{"compound": "tetragonal Sc₂Mg₂PdPt₂Zn", "space_group": "P-4m2", "method": "DFT-r2SCAN", "ΔHf [eV per atom]": -0.9}
{"compound": "C26H22N4O4", "space_group": "P-1", "method": "r²SCAN+rVV10", "ΔHf [eV per atom]": -0.1}